Computed values

A substitutional nickel impurity at the zirconium site (Ni$_\text{Zr}$) in dizirconium silicide (Zr$_2$Si) (I4/mcm) (1 out of 16) was studied in DFT-r2SCAN, where its lattice constant a equals 6.548 Å, its lattice constant c equals 5.303 Å, its mean distance from the doped site to its 15 nearest neighbours equals 3.164 Å and its change in volume per atom equals -2.299 %.

Zn substituting for Ta in 1T-TaS2 (P-3m1) (25% Zn) was studied in TASK, where its density of states within about 0.4 eV of the Fermi level equals 0.254 states/eV per atom.

Within DFT-HSE06, AlGaPd$_2$Mg$_4$ (P$\bar{6}$m2) is found to have a density of states within about 0.2 eV of the Fermi level of 0.273 states/eV per atom.

Within rVV10, a (110)-oriented surface of W$_5$As$_4$ (I4/m) (d$_{slab}$ = 20.3 Å) is found to have a density of states within about 0.2 eV of the Fermi level of 0.477 states/eV per atom.

A (110)-oriented surface of Au$_4$PtSc$_5$ (P4/mmm) (d$_{slab}$ = 7.1 Å) was studied in r2SCAN+SOC (remark: doubtful: it includes the strain energy of another functional's geometry), where its surface energy equals 1.25 J/m².

Sn$_2$Pb$_5$S$_7$ (P$\bar{1}$) was studied in DFT-r2SCAN (remark: doubtful: the gap is so narrow that the bands may be crossed or inverted), where its computed smallest direct gap equals 0.102 eV.

A (11$\bar{2}$0)-oriented surface of Ca$_4$N$_2$ClI (R$\bar{3}$m) (d$_{slab}$ = 3.7 Å) was studied in DFT-r2SCAN, where its computed band gap equals 1.49 eV.

Within DFT-PBEsol, Al$_5$Ag$_3$ (P4/mmm) is found to have a bulk modulus of 97 GPa.

Within SOGGA, a (100)-oriented surface of Al$_4$Ni$_2$Co (C2/m) (d$_{slab}$ = 8.7 Å) (remark: doubtful: it includes the strain energy of another functional's geometry) is found to have a surface energy of 1.84 J/m².

Neutral chromium on the magnesium site (Cr$_\text{Mg}$) in GaCr$_3$Mg$_2$S$_8$ (R$\bar{3}$m) (supercell size: 28 atoms, reference: pure elements) was studied in r2SCAN+rVV10 (remark: not the ground state; doubtful: it includes the strain energy of another functional's geometry), where its defect formation energy equals 2.00 eV.

Zr$_2$Mn$_2$CGe$_2$ (I4/mmm) was studied in HSE03, where its computed band gap equals 0.00 eV.

Within HISS, a (100)-oriented surface of Rh$_2$LaP$_2$ (I4/mmm) (d$_{slab}$ = 8.3 Å) is found to have a computed band gap of 0.00 eV.

NbTa$_3$Mg$_8$O$_{18}$ (P3) was studied in MACE-MPA-0 (machine-learned potential), where its energy of formation equals -2.96 eV per atom.

A substitutional antimony impurity at the bismuth site (Sb$_\text{Bi}$) in BiYO$_3$ (R3c) (1 out of 6) was studied in DFT-r2SCAN, where its substitution energy equals -0.02 eV.

A (110)-oriented surface of PtRu (P4/mmm) (d$_{slab}$ = 5.7 Å) was studied in DFT-r2SCAN, where its mean distance to the nearest neighbour equals 2.661 Å, its distance between the film's outermost nuclei equals 3.722 Å and its shortest distance between two atoms equals 2.648 Å.

Within optPBE-vdW, Ir2Cu2SO5 (Cm) (remark: doubtful: it includes the strain energy of another functional's geometry) is found to have an energy of mixing from IrCuO3 and IrCuS3 in the C2/m structure of 47.66 meV/atom.

Within DFT-PBEsol, the (100) surface of GdVO3 (Pnma) (5.6 Å film) (remark: not the ground state) is found to have a mean distance to the nearest neighbour of 1.966 Å, a distance between the film's outermost nuclei of 4.671 Å and a shortest distance between two atoms of 1.854 Å.

Within HISS, the (110) surface of V2MoAu (P4/mmm) (8.8 Å film) (remark: doubtful: it includes the strain energy of another functional's geometry) is found to have a surface energy of 2.09 J/m².

A (010)-oriented surface of NiPd$_2$Te$_4$ (C2/m) (d$_{slab}$ = 10.2 Å) was studied in DFT-PBEsol, where its work function equals 4.68 eV.

AgK$_3$H$_4$ (Imm2) was studied in M05, where its computed band gap equals 3.92 eV.

Within DFT-r2SCAN, Al$_3$Co$_5$ (Cmmm) is found to have a net moment of 0.73 μB per atom.

Within r2SCAN+rVV10, a substitutional magnesium impurity at the ruthenium site (Mg$_\text{Ru}$) in Al$_2$Ru (I4/mmm) (1 out of 9) (remark: doubtful: it includes the strain energy of another functional's geometry) is found to have a substitution energy of 3.00 eV.

Within PET-MAD-S 1.6 (machine-learned potential), TaTi$_2$Si$_2$ (P4/mbm) is found to have an elastic constant C44 of 110.2 GPa, a Poisson's ratio (Hill average) of 0.209, a longitudinal speed of sound in a polycrystal of 6.258 km/s, a transverse speed of sound in a polycrystal of 3.794 km/s and an elastic Debye temperature of 504.0 K.

Sn$_2$SrSe$_3$ (Pmc2$_1$) was studied in r2SCAN+SOC, where its mean electron mass equals 0.19 electron masses.